Simulation summary

## amorphous SiO2 with 4.1 OH per nm², reaction Ru(tmm)(CO)3 → Ru(tmm)(CO)2* + CO (Ru(tmm)(CO)3 = tricarbonyl(trimethylenemethane)ruthenium) at a full inhibitor layer of butanoic acid (bound by nPrCOOH + OH* → C4H7O2* + H2O; 3.4 per nm²), 1.45 nm² cell, gas at 10 Pa
transition-state theory on rev-vdW-DF2//r2SCAN+rVV10 results
remark: not checked against measurements; one patch of a glass that a learned potential made; the separated products may be too high; the slab has a lower form; with estimated vibrations
E$_A$ (Arrhenius) for volatile product desorption at 250 °C: 0.24 eV
lg(k$_{des}$/s⁻¹) for gaseous product desorption, T = 250 °C: 12.8

## Cu2O(100) with 5.6 bridging OH per nm² (a model of copper's native oxide), reaction CoCp(CO)2 → Co(C5H5)(CO)* + CO (CoCp(CO)2 = dicarbonyl(cyclopentadienyl)cobalt), 1.43 nm² cell, gas at 10 Pa
transition-state theory on optB88-vdW//r2SCAN+rVV10 results
remark: not checked against measurements; a structure isn't fully relaxed
E$_A$ (Arrhenius) for volatile product desorption at 250 °C: 0.48 eV
lg(k$_{des}$/s⁻¹) for gaseous product desorption, T = 250 °C: 10.8

## OH-terminated amorphous HfO$_2$ (6.7 OH nm⁻²), reaction [C4H4N]* + HfCl4 → Cl* + [C4H4N]HfCl3 at a full inhibitor layer of pyrrole (bound by pyrrole + OH* → C4H4N* + H2O; 3.3 per nm²), less one molecule per cell,, 1.19 nm² surface unit cell, gas-phase pressure of 10 Pa
transition-state theory on ωB97M-V//r2SCAN+rVV10 results
remark: not checked against measurements; in the adsorbed product the ligand only bridges to the surface; one patch of a glass that a learned potential made; the separated products may be too high; with estimated vibrations
E$_A$ (Arrhenius) for volatile product desorption at 250 °C: 1.04 eV
lg(k$_{des}$/s⁻¹) for gaseous product desorption, T = 250 °C: 8.5

## wz-CoO(0001) with 5.7 bridging OH nm⁻², as a model of the native oxide on cobalt, reaction O-H* + HfCp(OMe)3 → O-Hf(C5H5)(OMe)2* + MeOH (HfCp(OMe)3 = (cyclopentadienyl)trimethoxohafnium), 1.40 nm² surface unit cell, gas-phase pressure of 10 Pa
transition-state theory on r2SCAN+rVV10 results
remark: not checked against measurements
E$_A$ (Arrhenius) for volatile product desorption at 250 °C: 0.68 eV
log10 of the prefactor of desorption of the gaseous product in s⁻¹ at 250 °C: 17.0
lg(k$_{des}$/s⁻¹) for gaseous product desorption, T = 250 °C: 10.5

## amorphous Al2O3 with 7.2 OH per nm², reaction [C4H12NSi]* + Mo(MeCp)(CO)2(NO) → [C4H12NSi]Mo(MeCp)(CO)(NO)* + CO (Mo(MeCp)(CO)2(NO) = dicarbonyl(methylcyclopentadienyl)(nitrosyl)molybdenum) at a full inhibitor layer of bis(dimethylamino)dimethylsilane (bound by SiMe2(NMe2)2 + H* → SiC4H12N* + C2H7N; 1.8 per nm²), 1.11 nm² cell, gas at 10 Pa
transition-state theory on ωB97M-V//r2SCAN+rVV10 results
remark: not checked against measurements; one patch of a glass that a learned potential made; the slab has a lower form; with estimated vibrations
E$_A$ (Arrhenius) for volatile product desorption at 250 °C: 0.10 eV
lg(k$_{des}$/s⁻¹) for gaseous product desorption, T = 250 °C: 12.8

## OH-terminated amorphous Ta$_2$O$_5$ (4.7 OH nm⁻²), reaction Mo(CO)6 → Mo(CO)5* + CO, 1.27 nm² surface unit cell, gas-phase pressure of 10 Pa
transition-state theory on HSE06-D3(BJ)//r2SCAN+rVV10 results
remark: not checked against measurements; one patch of a glass that a learned potential made; the slab has a lower form
E$_A$ (Arrhenius) for volatile product desorption at 250 °C: 0.26 eV
lg(k$_{des}$/s⁻¹) for gaseous product desorption, T = 250 °C: 11.7

## amorphous Si$_3$N$_4$, surface groups: 4.3 NH$_2$/nm² + 4.3 NH/nm², reaction [C5H7O2]* + Ru(chd)(CO)3 → [C5H7O2]Ru(chd)(CO)2* + CO (Ru(chd)(CO)3 = tricarbonyl(1,3-cyclohexadiene)ruthenium) at a full inhibitor layer of acetylacetone (enol) (bound by Hacac + NH2* → C5H7O2* + NH3; 3.4 per nm²), 1.16 nm² surface unit cell, gas-phase pressure of 10 Pa
transition-state theory on r2SCAN+rVV10 results
remark: not checked against measurements; its edge-sharing tetrahedra may be unusually reactive; one patch of a glass that a learned potential made; the slab has a lower form; with estimated vibrations
E$_A$ (Arrhenius) for volatile product desorption at 250 °C: 0.14 eV
log10 of the prefactor of desorption of the gaseous product in s⁻¹ at 250 °C: 13.9
lg(k$_{des}$/s⁻¹) for gaseous product desorption, T = 250 °C: 12.6

## OH-terminated amorphous TiO$_2$ (4.1 OH nm⁻²), reaction [C4H10O3P]H* + Hf(NMe2)4 → [C4H10O3P]Hf(NMe2)3* + HNMe2 (Hf(NMe2)4 = tetrakis(dimethylamido)hafnium) at a full inhibitor layer of butylphosphonic acid (bound by BuPO3H2 + OH* → PC4H10O3* + H2O; 3.4 per nm²), less one molecule per cell,, 1.46 nm² surface unit cell, gas-phase pressure of 10 Pa
transition-state theory on HSE06-D3(BJ)//r2SCAN+rVV10 results
remark: not checked against measurements; an upper limit; one patch of a glass that a learned potential made; the reference layer relaxed to a lower form; with estimated vibrations
E$_A$ (Arrhenius) for volatile product desorption at 250 °C: 0.48 eV
lg(k$_{des}$/s⁻¹) for gaseous product desorption, T = 250 °C: 13.0
log10 of the reactive uptake coefficient at 250 °C: 0.0

## hydroxylated m-ZrO$_2$(-111), bridging OH coverage 4.5 nm⁻², reaction O-H* + Mo(MeCp)(CO)2(NO) → O-Mo(CO)2(NO)* + MeCpH (Mo(MeCp)(CO)2(NO) = dicarbonyl(methylcyclopentadienyl)(nitrosyl)molybdenum), 1.33 nm² surface unit cell, gas-phase pressure of 10 Pa
transition-state theory on r2SCAN+rVV10 results
remark: not checked against measurements; with estimated vibrations
E$_A$ (Arrhenius) for volatile product desorption at 250 °C: 0.48 eV
log10 of the prefactor of desorption of the gaseous product in s⁻¹ at 250 °C: 17.4
lg(k$_{des}$/s⁻¹) for gaseous product desorption, T = 250 °C: 12.7

## Cu(111) (clean surface), reaction [C2H5O]* + HfCp(NMe2)3 → NMe2* + [C2H5O]Hf(C5H5)(NMe2)2 (HfCp(NMe2)3 = (cyclopentadienyl)tris(dimethylamido)hafnium) at a full inhibitor layer of ethanol (bound by EtOH → C2H5O* + ½ H2; 4.7 per nm²), less one molecule per cell,, 1.48 nm² surface unit cell, gas-phase pressure of 10 Pa
transition-state theory on optB88-vdW//r2SCAN+rVV10 results
remark: not checked against measurements; with estimated vibrations
E$_A$ (Arrhenius) for volatile product desorption at 250 °C: 1.10 eV
lg(k$_{des}$/s⁻¹) for gaseous product desorption, T = 250 °C: 8.0

## W(110) (clean surface), reaction C4H7O* + H2O → butanal + OH* at a full inhibitor layer of butanal (bound by butanal → C4H7O* + ½ H2; 4.0 per nm²), 1.48 nm² surface unit cell, gas-phase pressure of 10 Pa
transition-state theory on optB88-vdW//r2SCAN+rVV10 results
remark: r2SCAN+rVV10 missed its lab check on layers' densities and losses; other bonds change too
E$_A$ (Arrhenius) for volatile product desorption at 250 °C: 1.20 eV
lg(k$_{des}$/s⁻¹) for gaseous product desorption, T = 250 °C: 7.7

## Si(100)-(2×1), with one H on each dimer atom, reaction Si-H* + Hf(MeCp)2Me2 → Si-Hf(MeCp)2Me* + CH4 (Hf(MeCp)2Me2 = dimethylbis(methylcyclopentadienyl)hafnium), 1.18 nm² cell, gas at 10 Pa
transition-state theory on ωB97M-V//r2SCAN+rVV10 results
remark: not checked against measurements
E$_A$ (Arrhenius) for volatile product desorption at 250 °C: 0.11 eV
lg(k$_{des}$/s⁻¹) for gaseous product desorption, T = 250 °C: 11.4